r²SCAN run on Ga1 N1, O at an interstitial site (Oᵢ), total magnetization (μB): 1 for q = -1, 0 for q = -2, metastable minimum for q = -2 (remark: one charge is never the lowest (negative U); from an extrapolated curve; such barriers missed their lab check, and real ones can be far lower) finished: classical hole trapping barrier from configuration-coordinate potential energy curves, defect charge -2 before capture = 0.63 eV
HSE06 run on alpha-Al2O3 (R-3c), Cr on Al's site, net spin 3 μB at charge 0 and 4 μB at charge -1 (remark: from an extrapolated curve; such barriers missed their lab check, and real ones can be far lower) finished: classical electron trapping barrier from configuration-coordinate potential energy curves, defect charge 0 before capture = 0.04 eV
HSE06 run on m-HfO₂, Au at an interstitial site (Auᵢ), total magnetic moment 0 μB for q = +1 and 1 μB for q = 0 (remark: one charge is never the lowest (negative U); the host also self-traps holes; such barriers missed their lab check, and real ones can be far lower) finished: classical hole trapping barrier from configuration-coordinate potential energy curves, defect charge 0 before capture = 2.31 eV, Marcus barrier height for hole trapping at the defect with charge 0 = 1.82 eV
r²SCAN run on beta-Ga₂O₃, C at an interstitial site (Cᵢ), total magnetization (μB): 1 for q = +3, 0 for q = +2, metastable minimum for q = +3 (remark: one charge is never the lowest (negative U); one vibration describes it poorly; the host also self-traps holes; from an extrapolated curve; such barriers missed their lab check, and real ones can be far lower) finished: classical hole trapping barrier from configuration-coordinate potential energy curves, defect charge +2 before capture = 0.52 eV, Marcus barrier height for hole trapping at the defect with charge +2 = 0.38 eV
HSE06 run on Si, Zn–H defect pair (Zn_Si–Hᵢ), total magnetic moment 1 μB for q = 0 and 0 μB for q = -1 (remark: from an extrapolated curve; such barriers missed their lab check, and real ones can be far lower) finished: classical electron trapping barrier from configuration-coordinate potential energy curves, defect charge 0 before capture = 0.72 eV, electron capture barrier from Marcus theory (initial charge state 0) = 0.99 eV, classical hole trapping barrier from configuration-coordinate potential energy curves, defect charge -1 before capture = 0.06 eV, Marcus barrier height for hole trapping at the defect with charge -1 = 0.03 eV
HSE06 run on β-Si₃N₄ (#176), substitutional As on the Si site (As_Si), total magnetic moment 0 μB for q = -1 and 1 μB for q = -2 (remark: it has rearranged away from the named sites; one charge is never the lowest (negative U); the carrier changes its orbital on the way; from an extrapolated curve; such barriers missed their lab check, and real ones can be far lower) finished: classical electron trapping barrier from configuration-coordinate potential energy curves, defect charge -1 before capture = 0.11 eV
HISS run on 4H-SiC (P63mc), Ag on Si's site, on the hexagonal site of Si, net spin 1 μB at charge -2 and 0 μB at charge -3, in a metastable form at charge -3 (remark: such barriers missed their lab check, and real ones can be far lower) finished: classical electron trapping barrier from configuration-coordinate potential energy curves, defect charge -2 before capture = 0.24 eV, electron capture barrier from Marcus theory (initial charge state -2) = 0.25 eV
HSE06 run on α-quartz SiO₂ (#154), substitutional Nb on the Si site (Nb_Si), total magnetic moment 1 μB for q = 0 and 2 μB for q = -1 (remark: such barriers missed their lab check, and real ones can be far lower) finished: classical electron trapping barrier from configuration-coordinate potential energy curves, defect charge 0 before capture = 0.01 eV, electron capture barrier from Marcus theory (initial charge state 0) = 0.01 eV
HSE06 run on monoclinic ZrO₂ (#14), substitutional Re on the Zr site (Re_Zr), total magnetic moment 1 μB for q = +2 and 2 μB for q = +1 (remark: the host also self-traps holes; from an extrapolated curve; such barriers missed their lab check, and real ones can be far lower) finished: classical hole trapping barrier from configuration-coordinate potential energy curves, defect charge +1 before capture = 0.35 eV
HISS run on O1 Zn1, substitutional Pd on the Zn site (Pd_Zn), total magnetic moment 3 μB for q = +1 and 2 μB for q = 0 (remark: from an extrapolated curve; such barriers missed their lab check, and real ones can be far lower) finished: classical electron trapping barrier from configuration-coordinate potential energy curves, defect charge +1 before capture = 0.39 eV